{"compound": "Ca1 H1 Sb1 Zn1(11-20) surface", "space_group": "R-3m", "system": "8.6 Å thick film", "method": "DFT-HSE06", "separation of the film's two opposite outermost atomic planes [Å]": 7.152, "minimum distance between any two atoms [Å]": 1.672}
{"compound": "H1 Mg1 N1(110) surface", "space_group": "Ama2", "system": "8.8 Å thick film", "method": "DFT-HSE06", "separation of the film's two opposite outermost atomic planes [Å]": 8.822, "minimum distance between any two atoms [Å]": 1.026}
{"compound": "BaAlSnH", "space_group": "P3m1", "system": "(11-20) surface, 4.6 Å film", "method": "DFT-HSE06", "separation of the film's two opposite outermost atomic planes [Å]": 4.568, "minimum distance between any two atoms [Å]": 1.667}
{"compound": "KNaPH", "space_group": "P3m1", "system": "(11-20) surface, 12.4 Å film", "method": "DFT-HSE06", "separation of the film's two opposite outermost atomic planes [Å]": 10.82, "minimum distance between any two atoms [Å]": 1.439}
{"compound": "CrPt", "space_group": "P4/mmm", "system": "(101) surface, 13.0 Å film", "method": "DFT-PBEsol", "remark": "not the ground state; doubtful", "separation of the film's two opposite outermost atomic planes [Å]": 10.85}
{"compound": "Cd5 O1 S4(100) surface", "space_group": "I-4m2", "system": "6.1 Å thick film", "method": "DFT-HSE06", "remark": "doubtful: the cells may differ in a second way, such as a distortion that only some of them made, so their differences needn't come from the stated change", "separation of the film's two opposite outermost atomic planes [Å]": 4.586}
{"compound": "Mg2 Ni1 O3(11-20) surface", "space_group": "P-3m1", "system": "4.5 Å thick film", "method": "DFT-HSE06", "separation of the film's two opposite outermost atomic planes [Å]": 2.914}
{"compound": "Ba1 Be1 H1 P1(11-20) surface", "space_group": "P3m1", "system": "17.9 Å thick film", "method": "DFT-HSE06", "separation of the film's two opposite outermost atomic planes [Å]": 17.93, "minimum distance between any two atoms [Å]": 1.438}
{"compound": "Ca3 H2 Pb1(110) surface", "space_group": "Cmcm", "system": "20.8 Å thick film", "method": "DFT-r2SCAN", "separation of the film's two opposite outermost atomic planes [Å]": 19.81, "minimum distance between any two atoms [Å]": 2.182}
{"compound": "Ba2MgH6", "space_group": "Fm-3m", "system": "(111) surface, 18.4 Å film", "method": "DFT-HSE06", "separation of the film's two opposite outermost atomic planes [Å]": 16.06, "minimum distance between any two atoms [Å]": 1.912}
{"compound": "Ba2 H2 Se1(10-11) surface", "space_group": "P-3m1", "system": "13.9 Å thick film", "method": "DFT-HSE06", "separation of the film's two opposite outermost atomic planes [Å]": 12.93, "minimum distance between any two atoms [Å]": 2.471}
{"compound": "Au1 H2 Li1(11-20) surface", "space_group": "R-3m", "system": "7.8 Å thick film", "method": "DFT-HSE06", "separation of the film's two opposite outermost atomic planes [Å]": 6.638, "minimum distance between any two atoms [Å]": 1.644}